{"formula": "MgHgTe2", "sg": "P3m1", "case": "at 1 GPa", "xc": "HSE", "calculated band gap [eV]": 1.07}
{"formula": "ordered Ba0.5Sr0.5Cu2", "sg": "#191", "xc": "r²SCAN", "room-temperature resistivity [μΩ cm]": 15.0}
{"formula": "MgLu2HfO6", "sg": "R-3", "xc": "HSEsol", "electron effective mass m* [m0]": 0.46}
{"formula": "MgLu2GeO6", "sg": "#146", "xc": "GGA-PBEsol", "static relative permittivity": 13.9}